Computed values

NbNiSi (space group Pnma), (013) surface, no spin by r²SCAN → work function φ 4.39 eV